DFT results

Hf replacing Si (Hf_Si) in low quartz (silicon dioxide) (defect charge of 0) was studied in r2SCAN, where its q_Bader(O) for one atom 3.9 Å from the defect center equals -1.61 e. Within r²SCAN on r²SCAN+rVV10 geometries, an O atom (bonded to C and Hf; accepting an H bond from O) of intact adsorbed Hf(OMe)4 on hydroxylated monoclinic HfO2(-111), with 2.3 terminal OH and 2.3 bridging OH per nm² (coverage 0.76 per nm²) (remark: a bond of the surface opens) is found to have an O Bader charge (ground state) of -1.22 e, a Bader charge on O in the core-hole state, including the charge of the hole of -0.71 e and a gain in QTAIM electron population of the adsorbate due to the core hole (exaggerates the charge transfer) of 0.18. A pair made of H at an interstitial site and a vacancy on the O sublattice (Hᵢ–V_O) in α-aluminum oxide (charge -1, atom: O with 3 Al at 1.79 to 1.89 Å, 3.9 Å from the defect) was studied in r2SCAN, where its net Bader charge on O in the ground state equals -1.65 e and its shift in the QTAIM atomic charge of O from its value in the defect-free crystal equals 0.02 e.